Simulation summary

When hcp palladium is calculated with vdW-DF-cx (remark: doubtful), the mean carrier speed at the Fermi energy is 2.255 10⁵ m/s.
We ran DFT-LDA on La2YGa (space group P4/mmm) (on the lattice of La2YSn) and found that its mean carrier speed at the Fermi energy is 2.618 10⁵ m/s.
We ran DFT-LDA on hexagonal ZnIrLa (space group P6̄m2, #187) (remark: doubtful) and found that its mean carrier speed at the Fermi energy is 3.751 10⁵ m/s.
When tetragonal ZnPt₂Ni (space group P4/mmm, #123) (lattice fixed to that of NiCu₂Zn) is calculated with LAK (remark: doubtful), the mean carrier speed at the Fermi energy is 5.301 10⁵ m/s.
When rhombohedral Al₂CuNi (space group R3m, #160) is calculated with HSE06 hybrid DFT (remark: doubtful), the mean carrier speed at the Fermi energy is 7.859 10⁵ m/s.
We ran HSE06 hybrid DFT on cubic PdMoZr₂ (space group Fm3̄m, #225) (remark: doubtful) and found that its mean carrier speed at the Fermi energy is 4.362 10⁵ m/s.
When cubic AlNb (space group Fd3̄m, #227) is calculated with r2SCAN meta-GGA (remark: doubtful), the mean carrier speed at the Fermi energy is 4.544 10⁵ m/s.
We ran r2SCAN meta-GGA on hexagonal ZnAu (space group P6̄m2, #187) (remark: doubtful) and found that its mean carrier speed at the Fermi energy is 10.41 10⁵ m/s.
When rhombohedral CuMn₂Y (space group R3m, #160) is calculated with GGA-PBEsol, the mean carrier speed at the Fermi energy is 1.810 10⁵ m/s, the VRH shear modulus G is 51.75 GPa, the VRH-averaged elastic modulus E is 136.2 GPa, the stiffness matrix element C11 is 235.4 GPa, the stiffness matrix element C12 is 93.99 GPa and the stiffness matrix element C13 is 78.68 GPa.
We ran MS1 on orthorhombic ordered Nb₀.₅Ta₀.₅Al (space group Cmmm, #65) (remark: doubtful) and found that its mean carrier speed at the Fermi energy is 4.744 10⁵ m/s.
We ran TASK on orthorhombic CsAs (space group Cmcm, #63) (remark: doubtful: the k-mesh, or the interpolation on it, may be too coarse) and found that its mean carrier speed at the Fermi energy is 3.272 10⁵ m/s.
We ran r2SCAN meta-GGA on hexagonal LaAlGe (lanthanum aluminum germanide) (space group P6̄m2, #187) (remark: doubtful) and found that its mean carrier speed at the Fermi energy is 4.458 10⁵ m/s.
We ran HSE06 hybrid DFT on MgLaAl2 (space group P4/mmm) (remark: doubtful) and found that its mean carrier speed at the Fermi energy is 7.365 10⁵ m/s.
We ran r²SCAN+SOC on tetragonal AgLaMgCa (space group P4mm, #99) (remark: doubtful) and found that its mean carrier speed at the Fermi energy is 3.403 10⁵ m/s.
We ran r²SCAN+SOC on tetragonal Zn₃Ti (space group P4/mmm, #123) (remark: doubtful) and found that its mean carrier speed at the Fermi energy is 5.276 10⁵ m/s.
When rhombohedral LaBr₂ (lanthanum dibromide) (space group R3m, #160) is calculated with optB88-vdW, the mean carrier speed at the Fermi energy is 1.003 10⁵ m/s.